Calculated properties

compound & symmetry & system & method & remark & result \\
\hline
near-interface N dangling bond back-bonded to two Si and one Al for Si₃N₄ on polar Al₀.₂₅Ga₀.₇₅N faces & - & 1.1 Å into the amorphous Si3N4 from interface 1, the metal face, (0001), of Al0.25Ga0.75N against Si3N4, Fermi level at the VBM of Al0.25Ga0.75N, against H2 molecules & HISS & one site in one model; not checked against measurements & formation energy starting from the H-saturated site, charge state q = -1 3.85 eV \\
substitutional Al_Hf in a W(110)/m-HfO₂(010)/W(110) stack with 5.6 excess O atoms per nm² & - & interface 1, m-HfO₂ side, 3.0 Å from the electrode's surface plane, site bonded to 6 O, 9.4×10¹³ /cm² & PBEsol & one site in one model; not checked against measurements & ΔEf at the electrode EF, fcc Al and hcp Hf as chemical-potential references 1.81 eV \\
ligand substitution in aqueous medium according to [Cu(H₂O)₄]⁺ + C₅HF₆O₂⁻ → [Cu(C₅HF₆O₂)(H₂O)₂] + 2 H₂O & - & ligand, in any protonation state: hexafluoroacetylacetonate & ωB97M-V/C-PCM//B3LYP-D4 with no outer waters & the same calculation in ωB97M-V/SMD missed its lab check & common logarithm of the equilibrium binding constant at 25 °C 5.4 \\
α-Al2O3 & R-3c & Ge on Al's site, charge +1, no free-carrier scattering, 1e20 defects/cm³, averaged over directions & HSE06 (partly with r²SCAN force constants) + T-matrix and Boltzmann transport & the same calculation in r2SCAN missed its lab check on dopants that give free carriers; the defect's scattering is probably a little low & κL (300 K, boundary MFP 20 nm) 11.7 W/m·K; κL (300 K, boundary MFP 100 nm) 18.8 W/m·K; κL (300 K, boundary MFP 1000 nm) 27.5 W/m·K \\